compound & case & theory & free-to-bound emission linewidth at 300 K (electron capture in charge state 0) [eV] \\
\hline
sinoite (disilicon dinitride oxide) & N$_{O}$ center & DFT-HSE06 & 0.77 \\